[HSE06+D3(BJ)] V2Sn3S6Se4 in P3m1, +3% uniaxial strain along [11-20]: magnetization M = 0.13 Bohr magnetons per atom